DFT results

* Sr2CaAs2 (#72): r2SCAN+rVV10 magnetization M 0.0 μB per atom